r2SCAN gives a carbon-on-oxygen substitution (C(O)) in PdTi2ZrO [I4/mcm, No. 140] (1/6 substitution) a substitutional energy of 3.44 eV.

PET-OMat-S (machine-learned potential) predicts that La substituting for Sm in SmRu3B2 [P6/mmm] (1 in 6) has a substitutional energy of 0.16 eV.

HSE06 predicts that a cadmium-on-zirconium substitution (Cd(Zr)) in zircon-type ZrSiO4 (1/6 substitution) (remark: doubtful: it includes the strain energy of another functional's geometry) has a substitutional energy of 13.79 eV.

r2SCAN gives a tungsten-on-scandium substitution (W(Sc)) in discandium carbide [P-3m1, No. 164] (1/18 substitution) a substitutional energy of 1.23 eV.